Crystal; System; Functional; Remark; ²H QCC (C_Q) [MHz]; Electric-field-gradient (EFG) asymmetry η
a-InGaO (In:Ga = 1:1); "H atom (neighbours Ga at 1.60 Å (which has 2 O), In at 2.02 Å (5 O); nearest O at 2.36 and 2.43 Å) at an O vacancy with one H 2.4 Å away (charge -1; as H on metal; the missing O was bonded to 1 In and 2 Ga; the metals nearest to the vacant site are Ga at 1.3 Å, In at 1.9 Å, Ga at 2.2 Å, Ga at 3.6 Å and In at 3.6 Å)"; HSE06 on r2SCAN geometries; "such values missed their lab check, which had only other elements; a learned potential made the glass; metals trap two of the electrons, and in HSE06 such forms are almost never as stable as charge +1"; 0.094; 0.03